GaY (Pm-3m) was studied in r2SCAN, where its 4d orbital population per Y atom (occupied states) equals 2.1, its barycentre of the filled part of the Y 4d band referenced to the Fermi energy equals -2.32 eV, its 4s orbital population per Ga atom (occupied states) equals 1.2, its barycentre of the filled part of the Ga 4s band referenced to the Fermi energy equals -6.53 eV, its 4p orbital population per Ga atom (occupied states) equals 2.2 and its barycentre of the filled part of the Ga 4p band referenced to the Fermi energy equals -2.19 eV.

Within r2SCAN, Cu12Sb4S13 (I-43m) is found to have a plasma frequency ωp of 0.94 eV, a root-mean-square Fermi velocity of 1.03 ×10⁵ m/s, a resistivity–mean free path product (ρλ) of 62.2 ×10⁻¹⁶ Ω m² and a current spin polarization of -93 %.

Within r2SCAN, AlAu6Mg5 (Immm) is found to have a lightness in the CIE L*a*b* color space of 94, an a* coordinate in CIELAB color space of -1, a colour coordinate b* of 0.00 and a CIELAB chroma C* of 1.

Within r2SCAN, Cu2Ni3La (Cmmm) is found to have a Re εr at 633 nm wavelength of -8.2 and an imaginary part of the dielectric function at 633 nm of 25.

Mn2Pd9Cu (P4/mmm) was studied in r2SCAN, where its cell volume per atom equals 14.6 Å3/atom.

Within r2SCAN+rVV10, NiTaCs2Se4 (C2/c) is found to have a site-resolved magnetic moment (Ni) of 0.86 μB and a site-resolved magnetic moment (Ta) of -0.05 μB.

Within r2SCAN, RuLa4Ge (C2/c) is found to have a nearest-neighbour La–Ru distance of 2.74 angstrom and a nearest-neighbour La–Ge distance of 3.16 angstrom.

Within r2SCAN, La4Pd12Au (Im-3m) is found to have a shear modulus G of 24.8 GPa, a Young modulus of 69.6 GPa, a Poisson ratio (ν) of 0.40, a mass density of 10.4 g/cm³, a bulk modulus under hydrostatic loading of 122 GPa and a universal anisotropic index of 0.03.